Computed values

CaLaSe2 (space group P4/mmm)
functional: DFT (PBEsol)
N(E) within ~0.4 eV of EF: 0.354 states/eV per atom
modulus of rigidity (Hill average): 35.76 GPa
polycrystalline Young's modulus (Hill): 90.68 GPa
C11: 110.7 GPa
C12: 69.31 GPa
C13: 17.69 GPa

Pd4Zn2SnGe (space group P4/mmm), neutral Zn vacancy (8-fold site), 32-atom cell
functional: r2SCAN meta-GGA
N(E) within ~0.4 eV of EF: 0.392 states/eV per atom

AuIn2 (space group I4/mcm)
functional: DFT (PBEsol)
remark: doubtful
N(E) within ~0.4 eV of EF: 0.329 states/eV per atom

tetragonal BiTeS2O (space group P4/nmm, #129)
functional: LAK
N(E) within ~0.4 eV of EF: 0.156 states/eV per atom

Ti2MnIr2CuGa2 (space group P-4m2)
functional: SCAN+rVV10
N(E) within ~0.4 eV of EF: 0.332 states/eV per atom

O3-MoLiO2, neutral lithium vacancy (VLi), 28-atom cell
functional: TM
remark: doubtful: a reported test of magnetic order or of stability may not show what is said of it
N(E) within ~0.4 eV of EF: 0.340 states/eV per atom

orthorhombic CoIr2Mo (space group Amm2, #38), platinum incorporated on the iridium sublattice (PtIr) (site 2 of 3), 1 in 16
functional: r2SCAN meta-GGA
N(E) within ~0.4 eV of EF: 0.592 states/eV per atom
spin polarization around the Fermi energy: 12.64 %
total spin moment per cell: 10.86 μ_B
largest local magnetic moment (spin contribution): 1.617 μ_B

rhombohedral ZnCo4Ti3 (space group R-3m, #166), manganese incorporated on the titanium sublattice (MnTi) (14-fold site), 1 in 12
functional: r2SCAN+rVV10
N(E) within ~0.4 eV of EF: 0.443 states/eV per atom
spin polarization around the Fermi energy: 42.05 %
total spin moment per cell: 11.08 μ_B
largest local magnetic moment (spin contribution): 3.376 μ_B

tetragonal Al2Co2RhIrMn2 (space group P-4m2, #115), neutral cobalt on the aluminum site (CoAl), 32-atom cell
functional: r2SCAN meta-GGA
N(E) within ~0.4 eV of EF: 0.588 states/eV per atom
spin polarization around the Fermi energy: 26.73 %
total spin moment per cell: 38.13 μ_B
largest local magnetic moment (spin contribution): 3.385 μ_B

hexagonal Ga6Rh4Sr (space group P-6m2, #187), neutral hydrogen interstitial (H(i)), 33-atom cell
functional: MS-B86bl
N(E) within ~0.4 eV of EF: 0.391 states/eV per atom

tetragonal Pt6MnY (space group P4/mmm, #123)
functional: HSE06 hybrid DFT
N(E) within ~0.4 eV of EF: 0.489 states/eV per atom
spin polarization around the Fermi energy: 1.11 %
largest local magnetic moment (spin contribution): 4.364 μ_B

monoclinic Al3In3N4As2 (space group Cm, #8), neutral nitrogen vacancy (VN) (next to 3 Al), 36-atom cell
functional: r2SCAN+D4
N(E) within ~0.4 eV of EF: 0.174 states/eV per atom

NbV4Pt5 (space group P4/mmm), Au substituting for Pt (site 3 of 3), 10% Au
functional: r2SCAN meta-GGA
N(E) within ~0.4 eV of EF: 0.776 states/eV per atom

cubic TiC, ruthenium incorporated on the titanium sublattice (RuTi), 1 in 16
functional: DFT (PBEsol)
N(E) within ~0.4 eV of EF: 0.300 states/eV per atom

monoclinic Zn5YMg7 (space group Cm, #8), neutral zinc vacancy (VZn) (12-fold site), 26-atom cell
functional: rev-vdW-DF2
N(E) within ~0.4 eV of EF: 0.396 states/eV per atom

hexagonal Zn3Cu2Y (space group P6/mmm, #191), cadmium incorporated on the copper sublattice (CdCu), 1 in 12
functional: HSE06 hybrid DFT
N(E) within ~0.4 eV of EF: 0.377 states/eV per atom